DFT results

[PBEsol ΔSCF on r²SCAN+rVV10 geometries] aminated m-HfO2(001) with 3.8 bridging NH2/nm² and 3.8 bridging OH/nm², surface Hf atom (bonded to 5 O and N, and to F of the adsorbate; 1.3 Å below the adsorbate-free surface's top heavy atom) beside intact adsorbed SiF4, coverage = 0.95/nm2 (remark: its lab check passed, but had no case like this; the surface is metastable, as it has a lower form; less sure for a transition metal in a compound): Hf 4f7/2 relative binding energy (substrate line set to zero) = 0.19 eV